Simulation summary

compound	method	theoretical VBM–CBM gap [eV]
defect chalcopyrite zinc gallium sulfide	B3LYP	3.51